First-principles data

an O vacancy with added 2 F near the interface of amorphous Al2O3 on amorphous In3GaZn2O8, 0.4 Å into the amorphous Al2O3 from interface 1 by HSE (remark: one site in one model; not checked against measurements) -> energy released on binding 2 free F atoms at constant charge 0 11.20 eV
Si0.5Ge0.5(100)-(2×1), with one H on each dimer atom versus amorphous SiO2 with 4.1 OH per nm², initial uptake of GeH4 with no inhibitor, precursor at 10 Pa by transition-state theory on r2SCAN+rVV10 (no better than guessing on published processes) (remark: this method missed its lab check on sticking probabilities; first steps on ideal surfaces, not a film's selectivity; one patch of a glass that a learned potential made; the reference surface relaxed to a lower form; the slab has a lower form; this approach missed its lab check on selectivity) -> log10 of the uptake rate on H-terminated SiGe over that on SiO2 (400 °C) -2.3, log10 of the uptake rate on H-terminated SiGe over that on SiO2 (500 °C) -1.9, log10 of the uptake rate on H-terminated SiGe over that on SiO2 (600 °C) -1.5
the gas-phase abstraction TiF4 + CH3 → TiF3 + CH3F by ωB97X-D3(BJ) -> Hirshfeld partial charge on the Ti atom of the first product 0.78 e, r(C–F) for the bond formed in the second product 1.39 angstrom, C-F Mayer BO (bond formed, product 2) 0.86, Hirshfeld charge at the C center of the second product -0.01 e
Ga2O3 in the amorphous state, O atom (of a hydroxyl; neighbours Ga at 1.90 Å (which has 5 O), Ga at 2.01 Å (6 O); H at 0.969 Å; 0.97 Å from the defect) at interstitial H (charge +1; as a hydroxyl; nearest metals Ga at 2.3 Å, Ga at 2.6 Å, Ga at 2.7 Å, Ga at 2.8 Å and Ga at 2.9 Å) by HSE06 ΔSCF on r2SCAN geometries (remark: a learned potential made the glass; includes a lasting rearrangement of the glass; without the cell's charged background, about 0.2 eV higher per unit of positive charge) -> oxygen 1s core-level binding energy minus its mean value in the film without defects 1.40 eV
monoclinic ZrO2 (space group P2_1/c, monoclinic), Ti dopant on a Zr site, charge +2, spin 1, about C1 symmetry, nucleus: O with 1 Ti at 2.11 Å and 2 Zr at 2.27 to 2.33 Å, with the most spin by HSE (remark: a lower, rearranged state exists) -> p contribution to the site's PAW-sphere spin magnetisation 0.681 electrons
monoclinic HfO2 (space group P21/c), Ag on Hf's site, net spin 0 μB at charge -1 and 1 μB at charge -2 by r2SCAN + one-dimensional multiphonon theory with HSE06 coupling (remark: the host also self-traps holes; other routes probably dominate; such values missed their lab check badly, and real capture can be far faster) -> hole capture cross section by direct multiphonon emission at room temperature for the defect in charge state -2 4.8e-15 cm²
amorphous SiO2 with 4.1 OH per nm², reaction O-[C3H9Si]* + HfI4 → O-HfI3* + [C3H9Si]I at a full inhibitor layer of (dimethylamino)trimethylsilane (bound by SiMe3(NMe2) + H* → SiC3H9* + C2H7N; 2.8 per nm²), less one molecule per cell,, 1.45 nm² cell, gas at 10 Pa by transition-state theory on ωB97M-V//r2SCAN+rVV10 (remark: not checked against measurements; an unconfirmed saddle; one patch of a glass that a learned potential made; the slab has a lower form; with estimated vibrations) -> log10 of the first-order rate constant for reaction of the adsorbed species, in s⁻¹, at 250 °C -8.0
clean Si(111)-2×2 with adatoms, band of the Si-Si stretch of SiH2 bonded to Cl and Si (mixed with the motion of the slab's own bonds; one mode per cell) at the reacting site after the step SiH2Cl2(g) → SiH2Cl* + Cl* (at an adatom and the nearest rest atom (bare Si and bare Si)), 1.5 nm² per periodic cell by GGA-PBEsol (remark: not checked against measurements; the product may have lower forms) -> IR band intensity per simulation cell (electric field along the surface normal) 0.2 km/mol
reaction RuO(dmbd)* → Ru(dmbd)* + O* on Ru(0001), dmbd: 2,3-dimethylbutadiene by RPBE//rev-vdW-DF2 (remark: this method puts whole depositions too far uphill) -> reaction energy with each species adsorbed separately -0.73 eV
a single Ru adatom on bare MgO(100), unreacted with the surface by r2SCAN+rVV10 (remark: this method missed its lab check) -> adsorption energy relative to the isolated gas-phase atom (positive = exothermic) 1.33 eV
low-density non-crystalline InGaZnO4 (mass density 5.53 g/cm³), Ga atom (neighbours O at 1.83, 1.93, 2.10 and 2.13 Å; H at 1.63 Å; nearest metal Zn at 2.79 Å; 1.63 Å from the defect) at an O vacancy holding two H (charge 0; as two H on metals; the missing O was bonded to 2 In, 1 Ga and 1 Zn; nearest metals Ga at 1.7 Å, Zn at 2.1 Å, In at 2.5 Å, In at 2.8 Å and Ga at 2.9 Å) by r2SCAN ΔSCF (remark: not checked against measurements; a learned potential made the glass) -> gallium 2p core-level binding energy minus its mean value in the film without defects -0.20 eV
Mo(110)-(2×1)-O surface (0.5 ML, threefold hollow sites), reaction H2O → OH* + H* (dissociative adsorption), in-plane supercell area 1.12 nm² by transition-state theory on rev-vdW-DF2//r2SCAN+rVV10 (remark: r2SCAN+rVV10 missed its lab check on barriers) -> lg(r/s⁻¹) per free surface site, gas → TS, 1 Torr, 400 °C 4.7, log10 of the rate coefficient in s⁻¹ for crossing the barrier out of the adsorbed state at 100 °C 9.0, log10 of the rate coefficient in s⁻¹ for crossing the barrier out of the adsorbed state at 200 °C 9.6, log10 of the rate coefficient in s⁻¹ for crossing the barrier out of the adsorbed state at 300 °C 10.1, log10 of the rate coefficient in s⁻¹ for crossing the barrier out of the adsorbed state at 400 °C 10.4
aqueous conversion of [ZrF(OH)4(H2O)]⁻ (distorted octahedral, singlet) to [ZrF(OH)4]⁻ (trigonal bipyramidal, singlet), balancing H2O in the liquid state by r2SCAN-D4/SMD//B3LYP-D4 with no outer waters (remark: not checked against measurements) -> ΔG°(25 °C) 8.4 kJ/mol
ordered Hf0.5Zr0.5O2 (space group P-1, triclinic), Gd dopant on a Zr site, ordered alloy, elemental reference states for all atomic chemical potentials by rev-vdW-DF2 with HSE06 band edges (remark: the guest's 4f shell is frozen; not checked against measurements) -> defect formation energy with EF halfway between the VBM and CBM 1.22 eV, lowest-formation-energy charge state at midgap -1 e
Ti-substituted HfO2 (monoclinic, P21/c) with a Ti cation fraction of 6.25%, lattice-matched to the polar phase's (001) plane under -2% biaxial strain, own minimum-energy orientation, cation disorder from a single Hf30Ti2O64 SQS by r²SCAN (remark: not checked against measurements) -> shortest edge length of the pseudo-cubic unit cell 4.911 angstrom, bpc (apc ≤ bpc ≤ cpc) 5.137 angstrom, largest of the three pseudocubic cell lengths 5.345 angstrom
H12Si108 model of a-Si:H with 10% H, reaction Si-H + H2O → Si-OH + H2 of one molecule with one Si-H bond, at one 1.5 Å bond picked for a low product, with the attacked Si bonded to 1 H and 3 Si, and the leaving H to 1 Si by transition-state theory on r2SCAN+rVV10 (remark: not checked against measurements; a learned potential made the glass; some cells of the glass have a lower form; may be several orders of magnitude too high; no tunnelling or back reaction) -> log10(r/s⁻¹) for the per-bond rate r at 25 °C and an equilibrium gas pressure of 1 bar -14.0
amorphous In-Ga mixed oxide with a molar In-to-Ga ratio of 2:1, In atom (bonded to 5 O; 3.31 Å from the defect) at an O vacancy (charge +2; the missing O was bonded to 3 In and 1 Ga; nearest metals Ga at 2.1 Å, In at 2.4 Å, In at 2.6 Å, Ga at 3.2 Å and In at 3.3 Å) by HSE06 on r2SCAN geometries (remark: such values missed their lab check, which had only other elements; a learned potential made the glass) -> C_Q(¹¹⁵In) -314 MHz
nonpolar orthorhombic Pbcn polymorph of HfO2 at an Pb cation fraction of 6.25% and a compensating O-vacancy site fraction of 3.12%, fully relaxed, single Hf30Pb2O62 SQS by r2SCAN+rVV10 (remark: not checked against measurements) -> shortest edge length of the pseudo-cubic unit cell 4.947 angstrom, bpc (apc ≤ bpc ≤ cpc) 5.200 angstrom, largest of the three pseudocubic cell lengths 5.648 angstrom
the gas-phase dissociative electron attachment e⁻ + LaEtCl2 → LaEtCl + Cl⁻ by ωB97M-V//ωB97X-D3(BJ) (remark: not checked against measurements) -> thermochemical threshold Eth(0 K) 1.89 eV
anatase-phase TiO2, (100) film at -3% biaxial strain, space group Imma, the ideal anatase cell's axes, single domain at 0 K and fixed strain by LDA (remark: the same calculation in r2SCAN+rVV10 missed its lab check; its symmetry isn't settled) -> out-of-plane dielectric constant between fields of ±1 MV/cm 92.1, electric-field-induced polarisation normal to the film plane at 1 MV/cm 8.07 μC cm⁻², energy stored per unit volume at a through-thickness field of 1 MV/cm 3.90 J/cm³
gaseous GaMe(nPr)⁻, anion of: methyl(propyl)gallium by ωB97M-V//ωB97X-D3(BJ) -> ground-state multiplicity 1
BHCl(ads) → BCl(ads) + H(ads) on the Co(0001) surface by harmonic transition-state theory on RPBE//rev-vdW-DF2 -> log10 of the forward rate constant in s⁻¹ at 200 °C 12.9, log10 of the forward rate constant in s⁻¹ at 300 °C 13.0, log10 of the forward rate constant in s⁻¹ at 400 °C 13.1, log₁₀(k_−1/s⁻¹), reverse step, per site with θ = 1 for each reacting adsorbate, T = 300 °C 11.0
the gas-phase dissociation BeH2 → BeH + H by PBE0-D3(BJ)//ωB97X-D3(BJ) (remark: not checked against measurements) -> bond strength (BDE, 0 K) 3.76 eV
YAG (Y3Al5O12), N dopant on an O site by r2SCAN with HSE06 band edges (remark: a further charge may be stable; this method missed its lab check) -> lowest stable net charge -1 e